Calculated properties

At the HSEsol+SOC level, a (100)-oriented surface of SrB₂C₂ (P4/mbm, tetragonal) (slab thickness = 10.8 Å) shows an ionisation energy of 4.4 eV.